Crystal	Space group	System	Method	Remark	Result
monoclinic Zr2Te3SeCl4	Cm, monoclinic	-	BEEF-vdW	-	average volume per atom 30.4 Å3/atom
RuRh2Pt	I4/mmm	-	MACE-MPA-0 (machine-learned potential)	-	modulus of rigidity (Hill average) 153.0 GPa; Young's modulus (Voigt–Reuss–Hill average) 391.7 GPa; c11 439.8 GPa; c12 220.7 GPa; c13 225.1 GPa; c33 449.0 GPa
tetragonal ZrOSe	P4/nmm, tetragonal	-	MN15	-	calculated lowest direct bandgap 2.957 eV
trigonal ZrSnSe2Te2	P3m1, trigonal	fixed ZrTiSe2Te2 cell	r²SCAN+rVV10+SOC	-	average DOS within approximately ±0.2 eV of the Fermi level 0.232 states/eV per atom
ZrVZn	P4/nmm	at 2.5 GPa	SG4	-	average volume per atom 16.1 Å3/atom
tetragonal YScIn2N4	P4/mmm, tetragonal	-	r2SCAN	doubtful	hole effective mass mh* harmonically averaged over directions 0.606 mₑ
KRb3H4Po4	Imm2	-	PET-MAD-S 1.6 (machine-learned potential)	-	average volume per atom 33.4 Å3/atom
tetragonal CuAgCoBr4	I-4, tetragonal	ε_[110] = +1.5%, uniaxial	LDA	-	net magnetization 0.43 μ_B/atom
monoclinic Ca3Al2As4	C2/c, monoclinic	+2.4% (010) biaxial strain, out-of-plane dimension fixed	DSH	-	calculated lowest direct bandgap 2.034 eV
trigonal Hf2NbSe2Te4	P3m1, trigonal	ε_[11-20] = +0.5%, uniaxial	HSE12s	-	average DOS within approximately ±0.2 eV of the Fermi level 0.322 states/eV per atom
monoclinic Ti4CuAgAl6	C2/m, monoclinic	-	PBEsol	-	average DOS within approximately ±0.4 eV of the Fermi level 0.527 states/eV per atom; modulus of rigidity (Hill average) 72.23 GPa; Young's modulus (Voigt–Reuss–Hill average) 180.8 GPa; largest normal-mode wavenumber at the simulation cell's Brillouin-zone center 368.0 1/cm; E_mix (ref. Ti2AgAl3 and Ti2CuAl3, both Cmmm) 5.148 meV/atom; VRH Poisson's ratio 0.252
Zn2SeTe	P3m1	-	optB88-vdW	doubtful: it includes the strain energy of another functional's geometry	ΔHf -0.54 eV atom⁻¹
wolframite indium orthotantalate	P2/c, monoclinic	-	evGW0@r²SCAN	-	calculated energy band gap 5.70 eV
Mg3Sb2O8	R-3m	-	LDA	doubtful: it includes the strain energy of another functional's geometry	ΔHf -2.26 eV atom⁻¹
tetragonal MgZr3	I4/mmm, tetragonal	(001) biaxial strain, ε = +0.75%	PBEsol	-	lowest zone-centre optic mode frequency (negative when imaginary) 111.0 1/cm
rhombohedral silver aluminum ditelluride (AgAlTe2)	R-3m, rhombohedral	-	PBEsol	-	compression modulus 68 GPa
MgZn3Te4	R3m	-	MACE-MPA-0+D3(BJ) (machine-learned potential)	without LO-TO splitting	highest optical phonon frequency at Γ 272 1/cm
tetragonal WNb	P42/mmc, tetragonal	-	HSE06	-	average volume per atom 17.0 Å3/atom
tetragonal CoNi5Al2	I4/mmm, tetragonal	-	PBEsol	-	ΔHf -0.39 eV atom⁻¹
AuGeP2	I-42d	on the lattice of CuGeP2	HSE06	-	average DOS within approximately ±0.2 eV of the Fermi level 0.420 states/eV per atom
tetragonal ReAg8	I4/mmm, tetragonal	-	r²SCAN+rVV10	-	average DOS within approximately ±0.2 eV of the Fermi level 0.439 states/eV per atom; spin polarization near EF -42.58 %; highest spin moment of any atom 2.546 μB
defect chalcopyrite cadmium gallium telluride	-	fixed MgGa2Te4 cell	PBEsol	-	calculated lowest direct bandgap 1.132 eV
tetragonal Au2Cu3	I4/mmm, tetragonal	-	optB88-vdW	-	calculated energy band gap 0.00 eV
monoclinic lanthanum yttriate (LaYO3)	P2/m, monoclinic	-	GAM	-	calculated energy band gap 3.36 eV